Calculations on Al-for-Hf substitution in a monoclinic HfO2(010) stack with W(110) electrodes on both sides (distance to the outermost electrode plane 10.5 Å, interface 1, in HfO2 (monoclinic), coordination 7 O, sheet density 9.4×10¹³ cm⁻²) with DFT-r2SCAN (remark: one site in one model; not checked against measurements) yield a formation energy at the electrode's Fermi level (against fcc Al and hcp Hf) of 2.21 eV.